Formula & Symmetry & System & Method & Remark & Result \\
\hline
zinc-blende GaAs & F-43m & Si on Ga's site next to a vacancy of Ga, charge 0, spin 1, about C1 symmetry & PBEsol on HSE06 geometries & the ground state is unsure & total arsenic spin population 1.67 electrons; total gallium spin population 0.32 electrons; total silicon spin population 0.01 electrons \\
GaN (gallium nitride) & - & As-for-N substitution neighboring a Mn-for-Ga substitution (AsN–MnGa), net charge 0, S = 2 spin state, roughly trigonal (C_3v) & PBEsol on HSE06 geometries & - & total arsenic spin population -0.09 electrons; total gallium spin population 0.14 electrons; total manganese spin population 3.58 electrons; total nitrogen spin population 0.37 electrons \\